Computed values

We ran HSE06 hybrid DFT on ZnHg3Se4(100) surface in I-42m (9.0 Å film) and found that its calculated Eg (direct) is 1.618 eV.
We ran r2SCAN meta-GGA on Ni4CrZr in F-43m (remark: not the ground state) and found that its mean density of states in a window of roughly ±0.4 eV centred on EF is 0.842 states/eV per atom, its spin polarisation near the Fermi level is -9.27 % and its maximum local spin moment is 3.639 μ_B.
When a Se_O center in rhombohedral potassium niobate in R3m (1 in 21) is calculated with HSE06 hybrid DFT (remark: doubtful: it includes the strain energy of another functional's geometry), the substitution energy E_sub is 4.4 eV.
When the (010) facet of chromium diarsenide (CrAs2) in Cmc2_1 (22.7 Å film) is calculated with DFT (PBEsol), the surface energy is 1.1 J m-2.